Computed values

## tetragonal Sr₂MgRhO₆ (100) surface [I4/m], 5.5 Å thick layer
PBEsol+DMFT results
remark: not the ground state
long-time d-shell moment in the paramagnet (maximum over sites): 0.765 μB
instantaneous d-shell moment (maximum over sites): 1.588 μB

## tetragonal Pt₂Ni (001) surface [I4/mmm], 11.0 Å thick layer
PBEsol+DMFT results
long-time d-shell moment in the paramagnet (maximum over sites): 0.398 μB
instantaneous d-shell moment (maximum over sites): 1.081 μB
effective mass enhancement: 1.437

## tetragonal MgMnP [P4/nmm], Sn_Mg, 1 of 8 replaced
PBEsol+DMFT results
long-time d-shell moment in the paramagnet (maximum over sites): 2.793 μB
instantaneous d-shell moment (maximum over sites): 3.115 μB

## RuZnO4 [P2/c]
PBEsol+DMFT results
long-time d-shell moment in the paramagnet (maximum over sites): 0.689 μB
instantaneous d-shell moment (maximum over sites): 1.823 μB
effective mass enhancement: 1.506

## tetragonal Fe₈Zn [I4/mmm]
PBEsol+DMFT results
long-time d-shell moment in the paramagnet (maximum over sites): 2.016 μB
instantaneous d-shell moment (maximum over sites): 2.465 μB

## Ta4V3C7 [R-3m], Mn substituting for V (site 2 of 2), 11.1% Mn
PBEsol+DMFT results
long-time d-shell moment in the paramagnet (maximum over sites): 1.729 μB
instantaneous d-shell moment (maximum over sites): 2.429 μB

## monoclinic SnVPtS₆ [Cm]
PBEsol+DMFT results
long-time d-shell moment in the paramagnet (maximum over sites): 1.001 μB
instantaneous d-shell moment (maximum over sites): 1.908 μB
effective mass enhancement: 2.274

## Heusler FeCo₂Ge, Mo_Fe, 1 of 8 replaced
PBEsol+DMFT results
long-time d-shell moment in the paramagnet (maximum over sites): 2.563 μB
instantaneous d-shell moment (maximum over sites): 2.748 μB

## orthorhombic Cu₂ZnSnO₄ [Pmm2]
PBEsol+DMFT results
long-time d-shell moment in the paramagnet (maximum over sites): 0.842 μB
instantaneous d-shell moment (maximum over sites): 0.939 μB

## monoclinic La₂MnNiO₆ [P2₁/c]
PBEsol+DMFT results
long-time d-shell moment in the paramagnet (maximum over sites): 2.950 μB
instantaneous d-shell moment (maximum over sites): 3.143 μB

## pyrite-type MgO₂, Mn_Mg, 1 of 16 replaced
PBEsol+DMFT results
long-time d-shell moment in the paramagnet (maximum over sites): 4.850 μB
instantaneous d-shell moment (maximum over sites): 4.865 μB

## Co3Pt4Ni2 [C2/m], (100) surface, 7.8 Å film
PBEsol+DMFT results
long-time d-shell moment in the paramagnet (maximum over sites): 1.798 μB
instantaneous d-shell moment (maximum over sites): 1.996 μB
effective mass enhancement: 3.923

## 1T-VS2 [P-3m1]
PBEsol+DMFT results
long-time d-shell moment in the paramagnet (maximum over sites): 0.466 μB
instantaneous d-shell moment (maximum over sites): 1.854 μB

## tetragonal Ti₃MoRuCo [P4mm], Vac_Ru (q = 0), 24-atom supercell
PBEsol+DMFT results
long-time d-shell moment in the paramagnet (maximum over sites): 0.360 μB
instantaneous d-shell moment (maximum over sites): 1.760 μB

## trigonal Fe₇GaAl₄ (10-10) surface [P-3m1], 7.0 Å thick layer
PBEsol+DMFT results
remark: doubtful: the cells may differ in a second way, such as a distortion that only some of them made, so their differences needn't come from the stated change
long-time d-shell moment in the paramagnet (maximum over sites): 2.100 μB
instantaneous d-shell moment (maximum over sites): 2.499 μB

## full-Heusler MnCo₂Si
PBEsol+DMFT results
long-time d-shell moment in the paramagnet (maximum over sites): 3.303 μB
instantaneous d-shell moment (maximum over sites): 3.502 μB